We ran PBE0-D3(BJ)/SMD//B3LYP-D4 on Ta–O bond cleavage in TaO(OH)2-OTaO(OH)2 (a cluster model of Ta2O5) by HF2⁻ in aqueous solution (with 3 extra explicit water molecules and 1 M etchant, route where the new group first attaches to the metal) (remark: this method missed its lab check; the change with temperature is unreliable; the metal has fewer neighbors than in many solids, so may react far more easily than its film; the metal may hold too few waters; ωB97M-V's barriers on metals are below measured ones; forms with a further bridge, which can be much lower, were left out) and found that its decadic logarithm of the Eyring–Polanyi rate per bond in s⁻¹ at 80 °C with etchant at 1 mol dm⁻³ is 3.8. When the aqueous cleavage of the Si-O bond of SiF3-OTi(OH)3 (a cluster model of a silicate of Ti) by water (helped by H3PO4) (3 further explicit waters, etchant at 1 mol/L, associative path) is calculated with r2SCAN-D4/SMD//B3LYP-D4 (remark: this method missed its lab check; the change with temperature is unreliable; the metal has fewer neighbors than in many solids, so may react far more easily than its film; the metal may hold too few waters; forms with a further bridge, which can be much lower, were left out), the decadic logarithm of the Eyring–Polanyi rate per bond in s⁻¹ at 80 °C with etchant at 1 mol dm⁻³ is 4.7 and the decadic logarithm of the Eyring–Polanyi rate per bond in s⁻¹ at 160 °C with etchant at 1 mol dm⁻³ is 4.7. We ran LC-ωPBE-D3(BJ)/SMD//B3LYP-D4 on the aqueous cleavage of the Ge-Ge bond of Ge(GeH3)(OH)2-GeH3 (a cluster model of germanium) by water (1 further explicit water, in pure water, direct path with no adduct) (remark: this method missed its lab check; the change with temperature is unreliable; ωB97M-V's barriers for Ge and SiGe are far above those from measured etch rates) and found that its log10 k (Eyring, per bond, k in s⁻¹, 80 °C, pure water) is -13.4 and its log10 k (Eyring, per bond, k in s⁻¹, 160 °C, pure water) is -9.8. When the aqueous cleavage of the Ge-O bond of Ge(OH)3-OGe(OH)3 (a cluster model of GeO2) by H3PO4 (2 further explicit waters, etchant at 1 mol/L, associative path) is calculated with LC-ωPBE-D3(BJ)/SMD//B3LYP-D4 (remark: this method missed its lab check; the change with temperature is unreliable), the decadic logarithm of the Eyring–Polanyi rate per bond in s⁻¹ at 80 °C with etchant at 1 mol dm⁻³ is 6.0 and the decadic logarithm of the Eyring–Polanyi rate per bond in s⁻¹ at 160 °C with etchant at 1 mol dm⁻³ is 5.0.